{"compound": "L21 SnFeRu2", "system": "(110) surface plane, 4.3-Å-thick slab", "method": "PBE", "net magnetic moment [μB per atom]": 0.75}
{"compound": "hcp nickel", "system": "(0001) surface plane, 14.1-Å-thick slab", "method": "PBEsol", "net magnetic moment [μB per atom]": 0.63}
{"compound": "B2 CoHf", "space_group": "Pm-3m", "system": "(110) surface plane, 11.2-Å-thick slab", "method": "PW91", "net magnetic moment [μB per atom]": 0.16}
{"compound": "triclinic sodium copper palladium fluoride (Na4CuPdF8)", "space_group": "P-1", "method": "r2SCAN", "net magnetic moment [μB per atom]": 0.07}
{"compound": "rhombohedral Ni-Pt compound NiPt", "space_group": "R-3m", "system": "(11-20) surface plane, 5.3-Å-thick slab", "method": "PBEsol", "net magnetic moment [μB per atom]": 0.59}
{"compound": "beta-cobalt metal", "method": "revPBE", "net magnetic moment [μB per atom]": 1.63, "expt.": "saturation moment per atom 1.7 μB (fcc, bulk phase value)"}
{"compound": "corundum V2O3", "space_group": "R-3c", "method": "LDA", "net magnetic moment [μB per atom]": 0.42}
{"compound": "monoclinic ordered Co2As0.75P0.25", "space_group": "Pm", "method": "PBEsol", "net magnetic moment [μB per atom]": 0.10}
{"compound": "hexagonal manganese monoselenide", "space_group": "P63/mmc", "system": "(10-10) surface plane, 13.1-Å-thick slab", "method": "WC", "remark": "not the ground state", "net magnetic moment [μB per atom]": 2.02}
{"compound": "trigonal chromium platinum telluride (CrPtTe2)", "space_group": "P-3m1", "system": "(10-10) surface plane, 10.9-Å-thick slab", "method": "PBE", "remark": "doubtful: the cells may differ in a second way, such as a distortion that only some of them made, so their differences needn't come from the stated change", "net magnetic moment [μB per atom]": 0.90}
{"compound": "cubic neodymium(III) nitride", "space_group": "Fm-3m", "method": "LDA", "net magnetic moment [μB per atom]": 1.49, "expt.": "saturation moment per atom 1.55 μB (NaCl type, 0 K)"}
{"compound": "cubic cobalt iron silicide (Co2FeSi)", "space_group": "Fm-3m", "system": "(110) surface plane, 7.8-Å-thick slab", "method": "WC", "net magnetic moment [μB per atom]": 1.24}
{"compound": "orthorhombic Fe-Pt-Ni compound FePtNi2", "space_group": "Pmmm", "system": "(110) surface plane, 6.4-Å-thick slab", "method": "PBE", "net magnetic moment [μB per atom]": 1.20}
{"compound": "NbV3O8", "space_group": "C222", "method": "PBEsol", "net magnetic moment [μB per atom]": 0.33}
{"compound": "orthorhombic vanadium chromium arsenide (VCrAs2)", "space_group": "Pmc21", "system": "(110) surface plane, 14.4-Å-thick slab", "method": "PBEsol", "net magnetic moment [μB per atom]": 0.07}
{"compound": "tetragonal Ni-Ag compound NiAg", "space_group": "P4/mmm", "method": "PW91", "net magnetic moment [μB per atom]": 0.16}
{"compound": "orthorhombic Mn-Fe compound MnFe3", "space_group": "Cmmm", "system": "(010) surface plane, 6.0-Å-thick slab", "method": "PBE", "remark": "doubtful", "net magnetic moment [μB per atom]": 2.09}
{"compound": "Cr2GaC MAX phase", "space_group": "P63/mmc", "system": "(10-10) surface, 9.8 Å film", "method": "r2SCAN", "net magnetic moment [μB per atom]": 0.81}
{"compound": "L12 PtFe3", "space_group": "Pm-3m", "system": "(111) surface plane, 6.4-Å-thick slab", "method": "WC", "net magnetic moment [μB per atom]": 2.18}
{"compound": "CrHf2CN2", "space_group": "P3m1", "system": "(11-20) surface, 9.5 Å film", "method": "PBEsol", "net magnetic moment [μB per atom]": 0.21}
{"compound": "B2 FeCo", "space_group": "Pm-3m", "method": "PBEsol", "net magnetic moment [μB per atom]": 2.26, "expt.": "saturation moment per atom 2.35 μB (CuZn type, 0 K, ordered state)"}
{"compound": "orthorhombic titanium ruthenium oxide (TiRuO4)", "space_group": "Cmmm", "method": "PBEsol", "net magnetic moment [μB per atom]": 0.18}
{"compound": "rhombohedral cobalt monoaluminide", "space_group": "R-3m", "method": "LDA", "net magnetic moment [μB per atom]": 0.36}
{"compound": "monoclinic NbFeO2Se2", "space_group": "P2/m", "method": "rev-vdW-DF2", "net magnetic moment [μB per atom]": 0.51}